Simulation summary

crystal, symmetry, case, theory, remark, result
monoclinic zirconia, "P2_1/c, No. 14", K-on-Zr substitution (K_Zr), r2SCAN with HSE06 band edges, the carriers may be the host's own; a charge may not be stable; the host's gap may be too narrow; the carriers probably lie mostly on the host's atoms, trap level E_t − E_v (0/+) 0.31 eV; donor ionization energy (0/+) 4.90 eV
amorphous Ga-Zn oxide (Ga:Zn = 1:1), -, "Zn atom (bonded to 5 O; 2.75 Å from the defect) at an O vacancy holding one H (charge -1; as H on metal; the missing O was bonded to 3 Ga; nearest metals Ga at 1.8 Å, Ga at 1.9 Å, Ga at 2.3 Å, Zn at 3.1 Å and Zn at 3.2 Å)", HSE06 on r2SCAN geometries, "such values missed their lab check; a learned potential made the glass; metals trap two of the electrons, and in HSE06 such forms are almost never as stable as charge +1", C_Q(⁶⁷Zn) 13.6 MHz
wurtzite GaN, P63mc, "Fe on Ga's site, charge 0, spin 5/2, about C3v symmetry, nucleus: Ga with 4 N at 1.95 to 1.96 Å, 5.19 Å from the atom with the most spin", PBEsol on HSE06 geometries, -, ⁶⁹Ga quadrupole coupling constant 2.40 MHz; spin-up minus spin-down electron count in the atom's Voronoi cell 0.001 electrons
freestanding (100)-oriented rutile TiO2 (P42/mnm) film 6 cation layers thick, -, zero adsorbate coverage, LDA on r2SCAN+rVV10 geometries, not checked against measurements, surface energy (mean of both faces) 1.1 J/m^2; unsigned vacuum potential jump ΔV_vac between opposite faces 0.00 eV
2×1-reconstructed Si(100) slab with both atoms of every dimer singly H-terminated, -, "O atom (in C5H6F3O2; bonded to H and C; donating an H bond to O) of reacted trifluoroacetylacetone (enol) (turned into C5H6F3O2 (with H from the slab, on Si)), coverage = 0.85/nm2", r2SCAN+rVV10, other products may be lower, O-H bond distance 0.97 Å; O-C bond distance 1.35 Å; hydrogen-bond distance from the donated H to the O acceptor 1.84 Å; z − z(top heavy atom of the adsorbate-free surface) 3.3 Å
amorphous In-Ga-Zn oxide (In:Ga:Zn = 2:1:2), -, "O atom (bonded to 2 In and 2 Zn; 2.70 Å from the defect) at an O vacancy holding one H (charge +1; as H on metal; the missing O was bonded to 3 In; nearest metals In at 2.1 Å, In at 2.1 Å, In at 2.6 Å, In at 3.3 Å and Zn at 3.5 Å)", r2SCAN, "not checked against measurements; a learned potential made the glass; without the cell's charged background, about 0.2 eV higher per unit of positive charge; with the core hole its sign may differ", "O 1s binding energy shift in the initial-state approximation, relative to the O mean in the pristine film 0.35 eV; initial-state ΔBE(O 1s) vs. the same atom without the defect 0.23 eV"
AlAs4In3, "P-43m, No. 215", "B-on-As substitution (B_As), ordered alloy", DD-RSH-CAM, "not converged with the cell's size; spin-orbit coupling matters here, and is left out", acceptor ionization energy (-/0) 0.06 eV; trap depth E_c − E_t (-/0) 1.09 eV
"InGaZnO4:Ta (R3m, 25% substitution on the Ga site, [Ta] = 3.1×10²¹ cm⁻³)", -, "Ga and Zn ordered into separate layers, periodic impurities in the neutral charge state, lattice vectors from r2SCAN before doping, SOC off", HSE06 on r2SCAN geometries, "not checked against measurements; dopant states pin the Fermi level, so the carrier count is an estimate", "E_F − E_C (rigid-band approximation, undoped host at the same electron concentration) 2.393 eV; DOS at the Fermi level in the rigid-band approximation (undoped host, same electron density) 4.1e+21 per eV per cm³"
4H-silicon carbide, -, "Bi-on-C substitution (Bi_C), Wyckoff 2b site, 4-fold coordinated by Si, mean neighbour distance 1.88 Å", HSE06, "a less sure level; spin-orbit coupling matters here, and is left out; a charge may not be stable; the host's gap may be too narrow; this method missed its lab check", trap level E_t − E_v (+/2+) 0.05 eV; trap depth E_c − E_t (+/2+) 3.08 eV
Zn impurity at the (11-23) symmetric tilt boundary with [1-100] tilt axis in hexagonal close-packed Ru, -, "Ru-site substitution at the loosest site, GB area per solute 0.83 nm²", r2SCAN, this method missed its lab check, "dopant or impurity segregation energy, bulk Ru substitutional site as zero (negative if trapped) -0.92 eV"
"CoSi2 (fluorite, C1), Σ11 (113)[1-10] symmetric tilt GB, Al on Co site", -, "lowest-energy site, one solute atom per 0.94 nm²", r2SCAN, -, smallest Al-Co spacing around the Al solute 2.50 Å; smallest Al-Si spacing around the Al solute 2.51 Å; volume of the Voronoi polyhedron around the Al solute 14.7 Å^3
amorphous SiO2 with 4.1 OH per nm², -, "reaction O-H* + HfCl4 → O-HfCl3* + HCl at a full inhibitor layer of dichlorodimethylsilane (bound by SiMe2Cl2 + H* → SiC2H6Cl* + HCl; 2.8 per nm²), less one molecule per cell,, 1.45 nm² cell, gas at 10 Pa", transition-state theory on r2SCAN+rVV10, not checked against measurements; one patch of a glass that a learned potential made; the slab has a lower form; with estimated vibrations, "log10(net TOF / s⁻¹) at 150 °C, without competing reactions 2.0; log10(net TOF / s⁻¹) at 250 °C, without competing reactions 1.5; log10(net TOF / s⁻¹) at 350 °C, without competing reactions 1.2"
wurtzite ZnO(0001) thin-film capacitor with its top and bottom Al(111) electrodes shorted together, -, "8 cation planes thick, fcc Al strained to fit the film, single domain", RPBE on r2SCAN+rVV10 geometries, "the same calculation in HSE06 missed its lab check; an electrode reconstructed; an interface reacted; sensitive to the k-mesh; carriers spilled into the film in r2SCAN+rVV10, so barriers and fields reflect a pinned band edge, not the interface", electron barrier height for polarization directed away from the interface -0.66 eV; Φ_n (P pointing toward the interface) -0.60 eV; hole injection barrier at the electrode from which the polarization points away 1.57 eV; Schottky barrier for holes Φ_Bp (P toward the contact) 1.51 eV
gaseous NiBr(NH2)⁺, -, "doublet, cation of: amidobromonickel", r2SCAN-D4//ωB97X-D3(BJ), a ground state's spin is unsure; an electronic state is unsure, electronic energy of the quartet relative to the doublet 0.01 eV
H2O2 on Ir(111), -, -, optB88-vdW//rev-vdW-DF2, the same calculation in rev-vdW-DF2 missed its lab check on binding energies, harmonic Gibbs free energy of adsorption at 10 Pa and 200 °C 0.46 eV; harmonic Gibbs free energy of adsorption at 10 Pa and 300 °C 0.68 eV; harmonic Gibbs free energy of adsorption at 10 Pa and 400 °C 0.91 eV
amorphous phase of InGaZnO4 (270 K/ps quench), -, "Ga atom (bonded to 4 O; to 5 O without the defect; 2.38 Å from the defect) at interstitial H (charge +1; as a hydroxyl; nearest metals Zn at 2.2 Å, Ga at 2.4 Å, Zn at 2.6 Å, Zn at 2.7 Å and In at 2.7 Å)", r2SCAN, "not checked against measurements; a learned potential made the glass; without the cell's charged background, about 0.2 eV higher per unit of positive charge; with the core hole its sign may differ", "Ga 1s binding energy shift in the initial-state approximation, relative to the Ga mean in the pristine film -0.20 eV; initial-state ΔBE(Ga 1s) vs. the same atom without the defect 0.14 eV"